Computed values

formula	symmetry	system	theory	remark	result
cubic NbTiZn$_4$	F-43m, cubic	neutral Nb-site vacancy (VNb), supercell size: 24 atoms	r2SCAN+SOC	-	density of states within about 0.4 eV of the Fermi level 0.743 states/eV per atom
tetragonal Au$_3$InN$_4$Sr$_4$	I4mm, tetragonal	-	r2SCAN	-	density of states within about 0.4 eV of the Fermi level 0.684 states/eV per atom
trigonal ordered Hg$_{0.25}$Zn$_{0.75}$S$_{0.75}$Se$_{0.25}$	P3m1, trigonal	Ag on the Hg site (AgHg) (next to 4 S), doped with 12.5% silver	r2SCAN	-	lattice constant a 3.925 Å; lattice constant c 26.09 Å; mean distance from the doped site to its 4 nearest neighbours 2.463 Å; change in volume per atom -0.475 %
hexagonal CN$_4$Nb$_3$Ti$_2$	P-6m2, hexagonal	neutral Nb-site vacancy (VNb) (site 2 of 2), supercell size: 40 atoms	PBEsol	-	density of states within about 0.4 eV of the Fermi level 0.458 states/eV per atom
rhombohedral AgLaMgPd	R3m, rhombohedral	(11-20) facet, d$_{slab}$ = 7.0 Å	HSE06	-	work function 3.39 eV
Ba6NiAu	P-31c	-	PBEsol	-	elastic constant C33 28.73 GPa; elastic constant C44 8.16 GPa; Poisson's ratio (Hill average) 0.253; longitudinal speed of sound in a polycrystal 2.291 km/s; transverse speed of sound in a polycrystal 1.318 km/s; elastic Debye temperature 120.8 K
Sc2CrH6	Fm-3m	(111) surface, 15.0 Å film	r2SCAN	-	surface energy 1.06 J/m²
orthorhombic strontium orthosilicate	Fddd, orthorhombic	(010) facet, d$_{slab}$ = 7.6 Å	HISS	doubtful: it includes the strain energy of another functional's geometry	surface energy 1.21 J/m²
ScAuIn	-	(11-20) film, about 9 Å thick, with Ga for the outermost In	OFR2	-	work function 4.12 eV
Ag2In	P-6m2	Sn substituting for In (site 1 of 3), 1 in 16	PBEsol	doubtful	density of states within about 0.4 eV of the Fermi level 0.258 states/eV per atom
tetragonal CaGa$_2$N$_4$Si	I-42m, tetragonal	-	PBEsol	-	hole mass (harmonic mean over directions) 1.006 m_e; shear modulus (Hill average) 69.47 GPa; Young's modulus (Hill average) 180.9 GPa; elastic constant C11 312.1 GPa; elastic constant C12 113.2 GPa
tetragonal NbSe$_8$Zn$_7$	P-4m2, tetragonal	far configuration	HSEsol	doubtful: the moment doesn't fit the electron count, so bands are partly filled on this k-mesh	theoretical widest gap near the Fermi level 1.157 eV; theoretical gap between filled and empty levels 0.000 eV; net spin moment of the cell 2.25 μB; largest spin moment on one atom 0.822 μB
rhombohedral CsNaSbTl	R3m, rhombohedral	-	r2SCAN	doubtful	mean electron mass 0.35 electron masses
monoclinic Ca$_3$CdO$_5$Sr	Cm, monoclinic	-	SevenNet-l3i5 (machine-learned potential)	-	transverse speed of sound in a polycrystal 3.540 km/s; elastic Debye temperature 477.6 K
tetragonal ordered Ba$_{0.5}$Sr$_{0.5}$Sn$_{0.5}$Ge$_{0.5}$N$_2$	I-4, tetragonal	-	B1WC	-	theoretical band gap 2.98 eV
trigonal SSe$_5$Sn$_2$Ta	P3m1, trigonal	Sb on the Sn site (SbSn) (next to 6 Se), substitution level 1/8	rVV10	-	density of states within about 0.4 eV of the Fermi level 0.335 states/eV per atom